crystal & symmetry & theory & result \\
\hline
orthorhombic Pd$_2$PtB & No. 59 & r2SCAN & PDOS(E$_F$) of palladium 4d orbitals per eV per atom of Pd 0.27; PDOS(E$_F$) of platinum 5d orbitals per eV per atom of Pt 0.35; PDOS(E$_F$) of boron 2p orbitals per eV per atom of B 0.21 \\
orthorhombic Mg$_2$MnRh$_3$ & No. 65 & r2SCAN & PDOS(E$_F$) of manganese 3d orbitals per eV per atom of Mn 0.41; PDOS(E$_F$) of rhodium 4d orbitals per eV per atom of Rh 0.57 \\